{"formula": "cubic Cu", "sg": "Fm-3m, #225", "case": "pair of substitutional nickel (replacing copper) and interstitial nitrogen atoms, 108-site supercell, 3.14 Å apart, sharing 3 host neighbours, N beside 6 Cu", "xc": "r2SCAN meta-GGA", "change in relaxation volume upon pair formation [Å^3]": -0.2, "maximum host-atom displacement [Å]": 0.13, "QTAIM atomic charge q(Ni) [e]": -0.06, "d_min(Ni-Cu) [Å]": 2.49, "offset Δr(Ni) from the lattice site [Å]": 0.05, "QTAIM atomic charge q(N) [e]": -1.20}
{"formula": "hexagonal Ru", "sg": "P63/mmc, #194", "case": "interstitial-interstitial B–C complex, 96-site supercell, 4.28 Å apart, sharing no host neighbours, B beside 6 Ru, C beside 6 Ru", "xc": "r2SCAN meta-GGA", "change in relaxation volume upon pair formation [Å^3]": 0.1, "maximum host-atom displacement [Å]": 0.13, "QTAIM atomic charge q(B) [e]": -0.04, "d_min(B-Ru) [Å]": 2.02, "QTAIM atomic charge q(C) [e]": -0.84, "d_min(C-Ru) [Å]": 2.00}
{"formula": "cubic Ir", "sg": "Fm-3m, #225", "case": "pair of substitutional copper (replacing iridium) and interstitial nitrogen atoms, 108-site supercell, 4.25 Å apart, sharing 1 host neighbour, N beside 4 Ir", "xc": "r2SCAN meta-GGA", "change in relaxation volume upon pair formation [Å^3]": -0.3, "maximum host-atom displacement [Å]": 0.31, "QTAIM atomic charge q(Cu) [e]": 0.39, "d_min(Cu-Ir) [Å]": 2.54, "offset Δr(Cu) from the lattice site [Å]": 0.10, "QTAIM atomic charge q(N) [e]": -0.84}